{"compound": "InGaZnO4 quenched into the amorphous state at 3 K ps⁻¹", "system": "O atom (neighbours Ga at 1.87 Å (which has 4 O), Zn at 1.97 Å (4 O), Zn at 2.00 Å (4 O), In at 2.20 Å (6 O)), quenched, defect-free, sample ID 7, 1 eV broadening applied, energy calibrant: measured ZnO peak", "method": "r2SCAN with a full core hole", "remark": "such values missed their lab check; a learned potential made the glass", "oxygen K-edge XAS onset (0.25 Mb cross-section threshold) [eV]": 532.83, "spectral centroid Ec of the oxygen K-edge absorption in the range 528 to 548 eV [eV]": 538.58, "location of the 1st of 3 maxima in the O K-edge absorption cross-section [eV]": 534.8, "energy position of oxygen K-edge XANES peak 2 of 3 [eV]": 537.7, "hν at O K-edge XAS peak 3 of 3 [eV]": 545.4}